Computed values

r²SCAN run on Sc3TlSb2Te2 (R-3m, #166), (0001) surface finished: work function = 3.19 eV
r²SCAN run on Ti4GaN2 (Cmcm, #63), (023) surface finished: work function = 3.59 eV
r²SCAN run on TaWSi4 (P4/mmm), (111) surface finished: work function = 4.10 eV
r²SCAN run on ZrCuGe2 (P4/nmm, #129), (001) surface finished: work function = 4.88 eV